Calculated properties

Within HSE06, Zn₂BaSi (R3m) is found to have a density of states within about 0.2 eV of the Fermi energy of 0.328 states/eV per atom, an average electron speed at the Fermi level of 4.274 10⁵ m/s, a polycrystalline shear modulus in the Voigt-Reuss-Hill approximation of 27.52 GPa, an aggregate Young's modulus Y (VRH) of 67.28 GPa, a single-crystal elastic constant C11 of 85.91 GPa and a single-crystal elastic constant C12 of 26.31 GPa.
Within PBEsol, Ni₉Pt (P6̄m2) (no spin) (remark: doubtful: the average over energy may be far from the value at the Fermi level itself, and can even change the other way) is found to have a density of states within about 0.2 eV of the Fermi energy of 3.392 states/eV per atom.
Hf₃GeO (Cmcm) was studied in PBEsol, where its density of states within about 0.2 eV of the Fermi energy equals 0.311 states/eV per atom.
Within PBEsol, Mg₂SiGe₂ (R3m) is found to have a density of states within about 0.2 eV of the Fermi energy of 0.353 states/eV per atom.
AlTaGe (Cmcm) was studied in vdW-DF-cx, where its density of states within about 0.2 eV of the Fermi energy equals 0.276 states/eV per atom.
Within MS0, Cu₃Cr (Pmmn) is found to have a density of states within about 0.2 eV of the Fermi energy of 0.438 states/eV per atom and a maximum site-projected spin moment of 3.520 μB.
Pd₃Fe₂Mn₂ (Imm2) was studied in HSE06, where its density of states within about 0.2 eV of the Fermi energy equals 0.297 states/eV per atom, its spin polarization near the Fermi level equals -30.99 % and its maximum site-projected spin moment equals 3.875 μB.
Within MS2, Nb2SiSTe (P3m1) is found to have a density of states within about 0.2 eV of the Fermi energy of 0.335 states/eV per atom.
In experiments on UIn3 (Pm-3m), the ordered moment is 1 μB (AuCu3 type, for U, neutron diffraction or Mössbauer). UIn3 (Pm-3m) was studied in AM05+SOC (remark: not the ground state), where its density of states within about 0.2 eV of the Fermi energy equals 1.939 states/eV per atom, its average electron speed at the Fermi level equals 1.115 10⁵ m/s and its maximum site-projected spin moment equals 1.878 μB.
Within SCAN+rVV10, CuNi₂Sb (P4/mmm) is found to have a density of states within about 0.2 eV of the Fermi energy of 0.704 states/eV per atom and an average electron speed at the Fermi level of 4.096 10⁵ m/s.
Zr2C (P-3m1) (on the lattice of Ti2C) was studied in HSE06, where its density of states within about 0.2 eV of the Fermi energy equals 0.476 states/eV per atom and its average electron speed at the Fermi level equals 4.100 10⁵ m/s.
Within r2SCAN, GdO₂ (P4₂/mnm) is found to have a density of states within about 0.2 eV of the Fermi energy of 0.844 states/eV per atom, a spin polarization near the Fermi level of 100 %, a maximum site-projected spin moment of 6.798 μB and a relative total energy (C2/m phase taken as zero) of 434.3 meV/atom.
Ni₅Ir (C2/m) (-1.6% uniaxial strain along [001]) was studied in r2SCAN, where its density of states within about 0.2 eV of the Fermi energy equals 1.120 states/eV per atom, its spin polarization near the Fermi level equals -66.07 % and its maximum site-projected spin moment equals 0.867 μB.
LaPdGa (P-6m2) was studied in r2SCAN, where its density of states within about 0.2 eV of the Fermi energy equals 0.694 states/eV per atom and its average electron speed at the Fermi level equals 4.996 10⁵ m/s.
Within PBEsol+U, Pd₃ScB (Pm3̄m) (on the lattice of LaPd3B) is found to have a density of states within about 0.2 eV of the Fermi energy of 0.785 states/eV per atom.
Co₂Sc₂Mg₃ (C2/m) (on the lattice of Mg3Y2Co2) was studied in PBEsol, where its density of states within about 0.2 eV of the Fermi energy equals 0.708 states/eV per atom.